Computed values

In4SiCS2 (space group I-42m) by MS1 => formation energy 0.05 eV per atom
Al2 Co2 Lu1 Ni2 Y1 Zr2 (space group Pmm2, orthorhombic) by MACE-MPA-0 (machine-learned potential) => formation energy -0.48 eV per atom
Al3 Cu1 Ni3 (space group R3m, rhombohedral) by r2SCAN-L (remark: doubtful: it includes the strain energy of another functional's geometry) => formation energy -0.09 eV per atom
BaIr2BAs (space group I4mm) by DFT (r2SCAN) => formation energy -0.68 eV per atom
Mg2 O4 Si1 (space group Fddd, orthorhombic) by DFT (r2SCAN) => formation energy -2.98 eV per atom [experiment: Mg2 O4 Si1 (Pnma): formation enthalpy = -2174 kJ/mol, or -3.2189 eV/atom (298 K)]
C7 Ta6 V1 (space group R-3m, rhombohedral) by DFT (r2SCAN) => formation energy -0.70 eV per atom
In5 P1 S3 Sb2 (space group Pmm2, orthorhombic) by PET-OMat-S (machine-learned potential) => formation energy -0.28 eV per atom
TaO2I (space group Cmcm) by r2SCAN+D3(BJ) => formation energy -2.46 eV per atom
MgPbSnSe3 (space group P3m1) by WC (remark: doubtful: it includes the strain energy of another functional's geometry) => formation energy -0.71 eV per atom
Mo4 Si3 V1 (space group I4/mcm, tetragonal) by SevenNet-l3i5 (machine-learned potential) => formation energy -0.50 eV per atom
Hf1 In2 Mg2 Zr3 (space group Fmmm, orthorhombic) by r2SCAN+SOC (remark: doubtful: it includes the strain energy of another functional's geometry) => formation energy -0.21 eV per atom
Mo1 O8 V1 W2 (space group Cmm2, orthorhombic) by DFT (r2SCAN) => formation energy -2.23 eV per atom
Cu1 Ir1 Pd1 Ti1 (space group F-43m, cubic) by hybrid DFT (HSE06) (remark: doubtful: it includes the strain energy of another functional's geometry) => formation energy -0.60 eV per atom
Co4 Cr3 Fe1 (space group Fmm2, orthorhombic) by DFT (r2SCAN) (remark: doubtful: it includes the strain energy of another functional's geometry) => formation energy 0.35 eV per atom
As1 Ba1 Cu1 O1 Sr1 (space group Pm, monoclinic) by DFT (PBEsol) => formation energy -1.45 eV per atom
Ga3 In3 Pt2 Zr8 (space group I4/mmm, tetragonal) by hybrid DFT (HSE06) => formation energy -0.61 eV per atom
In1 N4 Sc3 (space group Pmmn, orthorhombic) by hybrid DFT (HSE06) (remark: doubtful: it includes the strain energy of another functional's geometry) => formation energy -1.49 eV per atom
Cu4 Mn1 Se2 Te2 (space group C2, monoclinic) by DFT (PBEsol) => formation energy -0.12 eV per atom
Be8 Hf3 Zr1 (space group Fmmm, orthorhombic) by hybrid DFT (HSE06) => formation energy -0.20 eV per atom
Cs5 Hg19 (space group I4/m, tetragonal) by DFT-LDA (remark: doubtful: it includes the strain energy of another functional's geometry) => formation energy -0.21 eV per atom
IrPdSi2 (space group P21/m) by DFT (r2SCAN) => formation energy -0.67 eV per atom
Al2 Ga1 In1 S4 Se2 (space group Cm, monoclinic) by r2SCAN+D3(BJ) => formation energy -0.95 eV per atom
Fe1 Nb1 S5 (space group P2_1/m, monoclinic) by rVV10 => formation energy -0.74 eV per atom
Au3 Hf2 Pd1 (space group P4mm, tetragonal) by DFT (r2SCAN) => formation energy -0.73 eV per atom
YGaF6 (space group Fm-3m) by BLYP (remark: doubtful: it includes the strain energy of another functional's geometry) => formation energy -3.52 eV per atom
Ba2 Cu1 Pt1 (space group R3m, rhombohedral) by DFT-LDA (remark: doubtful: it includes the strain energy of another functional's geometry) => formation energy -0.40 eV per atom
Co2 Pt1 Rh1 (space group I-4m2, tetragonal) by hybrid DFT (HSE06) (remark: doubtful: it includes the strain energy of another functional's geometry) => formation energy -0.27 eV per atom
Hf1 S2 Te4 Zr2 (space group Cm, monoclinic) by MACE-MPA-0 (machine-learned potential) (remark: doubtful: it includes the strain energy of another functional's geometry) => formation energy -1.10 eV per atom
Cu2 Ni1 Sr1 (space group R3m, rhombohedral) by DFT (PBEsol) => formation energy -0.03 eV per atom
MgV2Rh3 (space group P4/mmm) by SG4 (remark: doubtful: it includes the strain energy of another functional's geometry) => formation energy -0.39 eV per atom
Sr4CaAl9 (space group R-3m) by SevenNet-0 (machine-learned potential) => formation energy -0.26 eV per atom
SnZnS2 (space group P63mc) by optB86b-vdW (remark: doubtful: it includes the strain energy of another functional's geometry) => formation energy -0.64 eV per atom